{"compound": "Cr3H9S2O15", "space_group": "P1", "method": "r2SCAN+U+rVV10", "formation energy [eV atom⁻¹]": -1.58}
{"compound": "Sr2I3Cl", "space_group": "C2/m", "method": "r2SCAN+rVV10", "formation energy [eV atom⁻¹]": -2.18}